Calculated properties

bare NiSi(010), in the setting Pnma, whose b is the shortest axis, surface Si atom (bonded to 4 Ni and Si, and to Al of the adsorbate; 0.2 Å above the adsorbate-free surface's top heavy atom) beside intact adsorbed AlCl3, coverage 0.89 per nm² / r²SCAN+rVV10 (remark: the thin slab distorts; the surface is metastable, as it has a lower form) / shortest bond length Si-Ni: 2.29 Å / longest bond length Si-Ni: 2.47 Å / bond length Si-Si: 2.50 Å / bond length Si-Al (to the adsorbate): 2.46 Å